| compound | system | functional | remark | slab kinetic energy at 60.7 fs [eV] | slab kinetic energy at 76.7 fs [eV] | slab kinetic energy at 131.9 fs [eV] | slab kinetic energy at 257.3 fs [eV] | slab kinetic energy at 374.3 fs [eV] | slab kinetic energy at 440.3 fs [eV] |
|---|---|---|---|---|---|---|---|---|---|
| (2×1)-reconstructed silicon (100) surface with one fluorine atom bonded to each dimer atom | one impact of a neutral 25 eV Xe atom, incident along the surface normal, aim point 0.1 Å from the topmost Si, trajectory 0.59 Å from F (1.5 Å above the top) and 0.10 Å from a top Si, T = 0 K, depth measured down from the topmost host atom (negative above) | r2SCAN molecular dynamics | one trajectory, not a mean | 9.02 | 9.07 | 7.21 | 6.19 | 4.10 | 5.07 |